Computed values

Formula & Space group & System & Theory & Remark & Result \\
\hline
Hg2SeS & P-4m2 & (110) surface & r2SCAN & on (110), N next to Hg, H to S & ΔE‡_diss(NH$_{3}$*, r²SCAN) 1.53 eV; r2SCAN activation energy for NH$_{3}$ dissociation from the gas phase 1.11 eV; r²SCAN co-adsorption energy of adjacent NH$_{3}$ fragments 1.09 eV; DFT-r2SCAN transition-state energy for bond cleavage in NH$_{3}$ 1.113 eV \\
As$_{3}$Gd$_{4}$ & I-43d & (211) facet & r2SCAN+rVV10 & - & specific surface energy 1.2 J/m^2 \\
O$_{5}$SiW & Cc & - & G0W0 from r2SCAN (with r2SCAN's spin-orbit coupling added) & - & theoretical lowest direct G₀W₀ quasiparticle gap including SOC 5.29 eV; theoretical ΔE$_{g}$ (direct minus fundamental, SOC-corrected G0W0) 0.06 eV \\
Zr12Ta12C18F & C2/m & no spin & r2SCAN & - & density ρ 10.03 g/cm3; cohesive energy E$_{c}$ 7.92 eV per atom; density of states at the Fermi level 0.32 per eV per atom \\
Sr16BeZn7P16 & P1 & - & HSEsol & - & volume 25 Å³ per atom \\
imiterite (Ag2HgS2) & P21/c & - & r2SCAN+rVV10 & - & enthalpy of formation -0.2 eV per atom \\
C$_{8}$Hf$_{15}$N$_{8}$Ta & P1 & - & r2SCAN & - & enthalpy of formation -1.5 eV per atom \\
BCo$_{5}$Si$_{2}$ & I4/mcm & Ag in dilute solid solution & r2SCAN & - & solution energy of Ag 2.48 eV; solution energy of Ag referenced to its chemical potential at saturation 2.48 eV; change in crystal volume on incorporating a single silver impurity 7.7 Å³ \\
ordered K$_{0.5}$Na$_{1.5}$Al$_{2}$Te$_{3}$ & C2/m & (10-1) facet & r2SCAN+rVV10 & - & specific surface energy 0.4 J/m^2 \\
AgCd2InS4 & Cm & - & a search for surface states (r2SCAN) & - & theoretical extent of unoccupied surface states into the band gap 0.00 eV; theoretical in-gap extent of occupied surface states above the bulk VBM 0.00 eV; theoretical combined extension of occupied and unoccupied surface states into the gap 0.00 eV \\
ordered P$_{2}$Se$_{1.5}$S$_{1.5}$ & Pmc2$_{1}$ & - & HSE06 & - & theoretical smallest direct gap 1.03 eV \\
Co$_{2}$Ga$_{2}$Ge & P-3m1 & - & r2SCAN+rVV10 & - & bulk modulus B$_{0}$ 169 GPa \\
BiSb$_{3}$ & R-3m & - & r2SCAN+rVV10 & - & density ρ 7.47 g/cm3; formation energy ΔE$_{cp}$ relative to the most competing phases 15 meV/atom; cohesive energy E$_{c}$ 2.73 eV per atom; density of states at the Fermi level 0.07 per eV per atom \\
Co2AlGe2 & P-3m1 & - & the RPA on formation and cohesion (on r2SCAN's orbitals) & from ferromagnetic hcp Co & ΔE$_{f}$^RPA -0.23 eV per atom \\
Fe$_{5}$Pt$_{4}$ & I4/mmm & (301) facet & r2SCAN & - & specific surface energy 1.9 J/m^2 \\
Sr3Mn2O7 & I4/mmm & - & r2SCAN, for its lowest face & - & surface formation energy per unit area 0.63 J/m^2; E$_{vac}$ − E$_{VBM}$ for this surface 3.63 eV \\
ordered AgAlSe$_{0.5}$S$_{1.5}$ & C2 & - & r2SCAN+rVV10 & - & volume 22 Å³ per atom \\
α-MnMoO$_{4}$ & - & - & r2SCAN+U & - & OH adsorption free energy 1.34 eV; η$_{OER}$ 0.87 V; ΔG(OH* → O*) 2.10 eV; distance of the descriptor ΔG(*O) − ΔG(*OH) from 1.6 eV 0.50 eV \\
terbium tin selenide Tb$_4$SnSe$_3$ & I4/mmm & - & r2SCAN+rVV10 & - & density ρ 8.09 g/cm3; formation energy ΔE$_{cp}$ relative to the most competing phases -10 meV/atom; density of states at the Fermi level 0.32 per eV per atom \\
ullmannite-type BiIrSe & - & (210) facet & r2SCAN & - & VBM depth below vacuum 4.7 eV \\
N$_{2}$Ti$_{3}$ & Immm & - & r2SCAN+rVV10 & - & magnetic moment per atom 0.0 μ_B/atom \\
full-Heusler AlCo$_{2}$Fe & - & (110) facet & r2SCAN & - & E$_{ads}$ of H$_{2}$O (r2SCAN) -0.41 eV; E$_{ads}$ of NH$_{3}$ (r2SCAN) -0.75 eV; r²SCAN relative adsorption energy ΔΔE_ads(H$_{2}$O − NH$_{3}$) 0.34 eV \\
Bi$_{3}$Nd$_{5}$ & P6$_{3}$/mcm & - & r2SCAN+rVV10 & - & density ρ 8.86 g/cm3; formation energy ΔE$_{cp}$ relative to the most competing phases -19 meV/atom; density of states at the Fermi level 0.81 per eV per atom \\
zinc blende BP & - & ruthenium replacing boron & r2SCAN, against HSE06's band edges & - & donor ionization energy 0.78 eV; defect acceptor level above the valence band edge 1.71 eV; deepest defect transition level, from the nearer of the VBM and CBM 0.78 eV \\
GaS$_{6}$Sm$_{3}$ & Pnnm & (010) facet & r2SCAN & 4f levels left out & VBM depth below vacuum 6.0 eV \\
monoclinic NaSbS2 & C2/c & neutral S vacancy, S-rich & r2SCAN & - & formation enthalpy 1.7 eV \\
AuB$_{4}$C$_{16}$N$_{16}$Zn & C2/m & - & r2SCAN+rVV10 & - & density ρ 2.05 g/cm3; formation energy ΔE$_{cp}$ relative to the most competing phases 659 meV/atom; cohesive energy E$_{c}$ 5.74 eV per atom \\
B$_{2}$CoFe$_{4}$Si & I4/mcm & - & r2SCAN & - & volume 10 Å³ per atom \\
Co$_{2}$Hf$_{2}$Zn & Immm & - & r2SCAN & - & volume 15 Å³ per atom \\
AlGa$_{2}$N$_{3}$ & Imm2 & (010) facet & r2SCAN & - & specific surface energy 2.0 J/m^2 \\
Li$_{2}$NiO$_{4}$Sn & P2/m & - & HSE06 & - & theoretical smallest direct gap 3.87 eV; density ρ 5.45 g/cm3; formation energy ΔE$_{cp}$ relative to the most competing phases 17 meV/atom \\
AlHf$_{2}$Mn$_{8}$Nb & P3m1 & (11-22) facet & r2SCAN & - & specific surface energy 2.0 J/m^2 \\